Calculated properties

* orthorhombic GdPt intermetallic (Pnma): r2SCAN+rVV10 spin moment of Gd 7.08 μB
* monoclinic potassium indium selenide (KInSe$_2$) (C2/c): vdW-DF3-opt2 (remark: it relaxed far from the starting structure) formation energy -0.90 eV/atom
* InVO$_4$-III: RPBE formation energy -1.94 eV/atom
* K2Mn(SO4)2·2H2O (P-1): r2SCAN+D3 (remark: D3 may have made this false) spin moment of Mn 4.25 μB